DFT results

crystal; space group; method; μ₀H_c(0 K) [mT]
Zr6RuPb2; P-62m; derived from r2SCAN and from Eliashberg theory (on PBEsol's linear response); 101
Ca2TaWN4; P-6m2; derived from r2SCAN and from Eliashberg theory (on PBEsol's linear response); 75
ReTc3; P-6m2; derived from r2SCAN and from Eliashberg theory (on PBEsol's linear response); 131
ordered Hf0.5Ti0.5N; R-3m; derived from r2SCAN and from Eliashberg theory (on PBEsol's linear response); 93
Zr6IrPb2; P-62m; derived from r2SCAN and from Eliashberg theory (on PBEsol's linear response); 49
AuCu3-type YSn3; Pm-3m; derived from r2SCAN and from Eliashberg theory (on PBEsol's linear response); 55